First-principles data

Calculations on InMo3Tc3Se8 (R3) with r2SCAN+rVV10 yield a bulk modulus K of 60 GPa.